{"compound": "SiBr2/MoSi2(110) (tetragonal phase, Mo/Si-terminated)", "method": "rev-vdW-DF2", "remark": "some starts fell apart, so it may be short-lived", "zero-point energy change on adsorption (ΔZPE) [eV]": 0.02, "net QTAIM charge on the adsorbate [e]": -0.56, "adsorption-induced work function change at a coverage of one adsorbate per 1.25 nm² [eV]": 0.45, "wavenumber of the stiffest harmonic adsorbate mode [1/cm]": 286}
{"compound": "C6H6 on the Si/Ti-terminated C54 TiSi2(131) surface (a < b < c setting)", "method": "rev-vdW-DF2", "zero-point energy change on adsorption (ΔZPE) [eV]": 0.02, "net QTAIM charge on the adsorbate [e]": -0.35, "adsorption-induced work function change at a coverage of one adsorbate per 1.11 nm² [eV]": -0.53, "wavenumber of the stiffest harmonic adsorbate mode [1/cm]": 3099}
{"compound": "SiCl3N(CH3)2 adsorbed on the Si/Ti-terminated Ti5Si3(0001) surface", "method": "rev-vdW-DF2", "remark": "the program warned about an electronic state; some starts fell apart, so it may be short-lived", "zero-point energy change on adsorption (ΔZPE) [eV]": 0.03, "net QTAIM charge on the adsorbate [e]": -0.25, "adsorption-induced work function change at a coverage of one adsorbate per 1.44 nm² [eV]": -0.72, "wavenumber of the stiffest harmonic adsorbate mode [1/cm]": 3044}
{"compound": "Al(CH3CH(CH2)CH3)2(CH3O) adsorbed on Al-terminated D023-ZrAl3(110)", "method": "rev-vdW-DF2", "remark": "some starts fell apart, so it may be short-lived", "zero-point energy change on adsorption (ΔZPE) [eV]": 0, "net QTAIM charge on the adsorbate [e]": -1.05, "adsorption-induced work function change at a coverage of one adsorbate per 2.45 nm² [eV]": -0.35, "wavenumber of the stiffest harmonic adsorbate mode [1/cm]": 3017}
{"compound": "AlH3 on the Al-terminated (100) surface of NiAl", "method": "rev-vdW-DF2", "zero-point energy change on adsorption (ΔZPE) [eV]": 0.1, "net QTAIM charge on the adsorbate [e]": -1.47, "adsorption-induced work function change at a coverage of one adsorbate per 1.0 nm² [eV]": 0.03, "wavenumber of the stiffest harmonic adsorbate mode [1/cm]": 1393}
{"compound": "CH4 on the Al-terminated (10-11) surface of Ni2Al3", "method": "rev-vdW-DF2", "zero-point energy change on adsorption (ΔZPE) [eV]": 0.02, "net QTAIM charge on the adsorbate [e]": -0.04, "adsorption-induced work function change at a coverage of one adsorbate per 1.21 nm² [eV]": -0.07, "wavenumber of the stiffest harmonic adsorbate mode [1/cm]": 3052}
{"compound": "SiH2Br2* on Si-terminated ZrSi2(021) (c < a < b)", "method": "rev-vdW-DF2", "zero-point energy change on adsorption (ΔZPE) [eV]": 0, "net QTAIM charge on the adsorbate [e]": -0.14, "adsorption-induced work function change at a coverage of one adsorbate per 0.92 nm² [eV]": 0.11, "wavenumber of the stiffest harmonic adsorbate mode [1/cm]": 2186}
{"compound": "SiH(CH3)3 adsorbed on Pt(111)", "method": "rev-vdW-DF2", "zero-point energy change on adsorption (ΔZPE) [eV]": -0.05, "net QTAIM charge on the adsorbate [e]": 0.05, "adsorption-induced work function change at a coverage of one adsorbate per 1.29 nm² [eV]": -0.26, "wavenumber of the stiffest harmonic adsorbate mode [1/cm]": 3023}
{"compound": "AlCpCl2 adsorbed on Al/Cu-terminated θ-CuAl2(101)", "method": "rev-vdW-DF2", "zero-point energy change on adsorption (ΔZPE) [eV]": -0.03, "net QTAIM charge on the adsorbate [e]": -0.37, "adsorption-induced work function change at a coverage of one adsorbate per 1.41 nm² [eV]": -0.17, "wavenumber of the stiffest harmonic adsorbate mode [1/cm]": 3134}
{"compound": "Rh(100) with adsorbed CH3OH", "method": "rev-vdW-DF2", "zero-point energy change on adsorption (ΔZPE) [eV]": 0.04, "net QTAIM charge on the adsorbate [e]": 0.06, "adsorption-induced work function change at a coverage of one adsorbate per 1.16 nm² [eV]": -0.66, "wavenumber of the stiffest harmonic adsorbate mode [1/cm]": 3522}
{"compound": "Hf(N(CH3)2)3Cp adsorbed on Si-terminated HfSi(210) (axes b < c < a)", "method": "rev-vdW-DF2", "zero-point energy change on adsorption (ΔZPE) [eV]": 0.04, "net QTAIM charge on the adsorbate [e]": -0.11, "adsorption-induced work function change at a coverage of one adsorbate per 2.14 nm² [eV]": -0.80, "wavenumber of the stiffest harmonic adsorbate mode [1/cm]": 3150}
{"compound": "chd adsorbed on Ir(100)", "system": "chd: 1,3-cyclohexadiene", "method": "rev-vdW-DF2", "zero-point energy change on adsorption (ΔZPE) [eV]": 0, "net QTAIM charge on the adsorbate [e]": -0.13, "adsorption-induced work function change at a coverage of one adsorbate per 1.19 nm² [eV]": -0.86, "wavenumber of the stiffest harmonic adsorbate mode [1/cm]": 2965}